Computed values

Within HISS, the (010) orthorhombic PdRh5Y6 surface (space group Cmmm, No. 65) (21.5 Å thick film) is found to have a theoretical E_g of 0.00 eV.
Sc3CuZn3Si2 (space group P-62m) was studied in WC, where its theoretical E_g equals 0.00 eV.
Within MGGAC, the (11-20) rhombohedral TlAgO2 surface (space group R-3m, No. 166) (6.9 Å thick film) is found to have a theoretical E_g of 0.35 eV.
Within HSE06, trigonal AlIn2N3 (space group P-3m1, No. 164) is found to have a theoretical E_g of 2.25 eV.